monoclinic Hf4Mn3Ni (space group #10)
functional: r2SCAN
magnetic moment: 0.00 μB per atom

trigonal EuSnTeO6 (space group #149)
functional: r2SCAN
magnetic moment: 0.00 μB per atom

tetragonal VCr3Rh12 (space group #123)
functional: r2SCAN
magnetic moment: 0.00 μB per atom

trigonal NaNiFeF6 (space group #163)
functional: r2SCAN+U
magnetic moment: 0.00 μB per atom